Calculated properties

YRuZn2 (I4/mmm) / PET-OMAD-S (machine-learned potential) / bulk modulus B0: 119 GPa
CoPt7 (Fm-3m) / DFT (PBEsol) / bulk modulus B0: 277 GPa
ScHfZr2 (Cmmm) / DFT (PBEsol) / bulk modulus B0: 89 GPa
NiZnTe (F-43m) / hybrid DFT (HSE06) / bulk modulus B0: 100 GPa
AgAuBi2O4 (C2/m) / SevenNet-0 (machine-learned potential) / bulk modulus B0: 49 GPa
Zr2TaSi2 (P4/mbm) / DFT (PBEsol) / bulk modulus B0: 168 GPa
B3AlN3As (Cm) / MACE-MPA-0 (machine-learned potential) / bulk modulus B0: 183 GPa
Ti6Mn3TlCd2 (Cmmm) / PET-OMat-S (machine-learned potential) / bulk modulus B0: 110 GPa
Au4GeBi2S (I4/mmm) / DFT (PBEsol) / bulk modulus B0: 99 GPa
Y2Ga (I4/mcm) / MACE-MPA-0 (machine-learned potential) / bulk modulus B0: 52 GPa
Al3BP4 (P-4m2) / DFT (PBEsol) / bulk modulus B0: 99 GPa
Sr2TlInBrCl5 (P1) / MACE-MPA-0 (machine-learned potential) / bulk modulus B0: 18 GPa
Ca4ZnO5 (I4) / DFT (PBEsol) / bulk modulus B0: 115 GPa
ZrIrCuIn (F-43m) / MACE-MPA-0 (machine-learned potential) / bulk modulus B0: 143 GPa
W2MoAl (P42/mmc) / PET-OMAD-S (machine-learned potential) / bulk modulus B0: 242 GPa
PtV2S4Se2 (C2/m) / rVV10 / bulk modulus B0: 46 GPa
InGaAlAs3 (Cm) / DFT (r2SCAN) / bulk modulus B0: 68 GPa
HfPbGe2O8 (Cmmm) / PET-OMAD-S (machine-learned potential) / bulk modulus B0: 199 GPa
ZrTiV2N2 (Pm) / DFT (PBEsol) / bulk modulus B0: 221 GPa
GeSiO4 (Cmmm) / DFT (r2SCAN) / bulk modulus B0: 283 GPa
MgHgS2 (R3m) / DFT (PBEsol) / bulk modulus B0: 59 GPa
MgV2O2F8 (C2/m) / rVV10 / bulk modulus B0: 24 GPa
Ta2Pd (Fmmm) / PET-OMat-S (machine-learned potential) / bulk modulus B0: 187 GPa
La3In2 (Immm) / SG4 / bulk modulus B0: 47 GPa
BaMg2Cu (R3m) / DFT (PBEsol) / bulk modulus B0: 27 GPa
SrRuTeO6 (P312) / DFT (PBEsol) / bulk modulus B0: 101 GPa
LiIrO2 (R-3m) / hybrid DFT (HSE06) / bulk modulus B0: 133 GPa
Ti8Mg3Cd (C2/m) / DFT (PBEsol) / bulk modulus B0: 82 GPa
In3AlP2Sb2 (P3m1) / HISS / bulk modulus B0: 62 GPa
MgSnPAs (Cc) / DFT (PBEsol) / bulk modulus B0: 55 GPa
ZnGa2S2Te2 (C2) / PET-OMAD-S+D3(BJ) (machine-learned potential) / bulk modulus B0: 45 GPa
Zr5NbAu2 (P-4m2) / DFT (PBEsol) / bulk modulus B0: 141 GPa